Simulation summary

ωB97M(2) with measured sublimation enthalpies predicts that the reaction Ru(EtCp)2(g) + 28 N2O(g) → Ru(s) + 14 CO2(g) + 9 H2(g) + 28 N2(g) (remark: the same calculation in ωB97M-V missed its lab check) has a reaction enthalpy at 298 K of -81.47 eV.
HSE06 predicts that rhombohedral Zr₃O [R32] (at the r2SCAN equilibrium geometry) has a ballistic conductance per area (across the (0001) plane) of 0.205 ×10¹⁵ S/m², a ballistic conductance per area (across the (10-10) plane) of 0.127 ×10¹⁵ S/m², a ballistic conductance per area (across the (11-20) plane) of 0.127 ×10¹⁵ S/m² and a ballistic conductance per area (across the (10-11) plane) of 0.131 ×10¹⁵ S/m².
HSE06-D3(BJ)//r²SCAN+rVV10 gives the reaction Si* + F* + Al(CH3)3(g) → Si(CH3)* + AlF(CH3)2(g) at a top Si atom (originally bonded to 3 O and 1 F) on a-SiO₂ with an areal fluorine density of 4.1×10¹⁴ cm⁻² (in-plane supercell area: 1.45 nm2) (remark: not checked against measurements; one patch of a glass that a learned potential made) a reaction energy of the ligand's uptake of -0.72 eV.
HSE06 predicts that Al on Hf's site next to N on O's site in monoclinic HfO2 [P21/c] (charge -1, spin 1/2, on the O site with 3 Hf at a mean 2.08 Å, about C1 symmetry, nucleus: Hf with 6 O at 2.04 to 2.27 Å and 1 N at 2.20 Å, 2.2 Å from the atom with the most spin) (remark: this charge is never the stable one) has a net spin on the atom (in its Voronoi cell) of -0.005 electrons, a net s spin on the atom (in its PAW sphere) of -0.001 electrons, a net p spin on the atom (in its PAW sphere) of -0.001 electrons and a net d spin on the atom (in its PAW sphere) of -0.008 electrons.